| compound | system | method | remark | result |
|---|---|---|---|---|
| chlorine-terminated Si(110) surface | reaction Si2H6(g) + Cl* → SiH3* + SiH3Cl(g) (exchange with a surface group; the two bonds swap partners) at a surface Si atom, A = 1.25 nm² per surface cell | HSE06-D3(BJ)//r2SCAN+rVV10 | not checked against measurements; includes the strain of a crowded layer | energy of adsorption before reaction, with negative values for bound states -0.30 eV; energy change on going from the separated reactants to the separated products -0.25 eV |
| amorphous SiO₂ surface with a coverage of 4.1 OH/nm² | etch step (*O)Si(OH)3 + HF(g) → *OH + SiF(OH)3(g) (HF breaking the last Si-O back bond; once the site has reacted with 2 H2O), initial d(Si-O) = 1.61, 1.61, 1.63, 1.65 Å at the reacting Si, 1.63 Å bond broken, cell area 1.45 nm² | RPBE//r2SCAN+rVV10 | not checked against measurements; one patch of a glass that a learned potential made; one site of one small amorphous model; the surface is metastable, as it has a lower form | energy change on adsorption of the intact reactant (negative if bound) -0.43 eV; ΣE(isolated products) − ΣE(isolated reactants) -0.53 eV; relative energy of the adsorbed product state (separated reactants = 0) -0.54 eV; energy required to desorb the volatile reaction product 0.01 eV |
| clean Ge-terminated Si(001)-(2×1) | reaction Si2H6(g) → SiH3* + SiH3* (dissociative adsorption; the two halves go to neighbouring atoms of two dimers in one row) at whichever two nearby dimer atoms give the lowest path (bare Ge and bare Ge), A = 2.36 nm² per surface cell | HSE06-D3(BJ)//r2SCAN+rVV10 | not checked against measurements | energy of adsorption before reaction, with negative values for bound states -0.75 eV; reaction energy with the separated reactants as the zero of energy, to the product -1.92 eV; reaction energy at the most stable site found, from separated reactants to product -2.18 eV |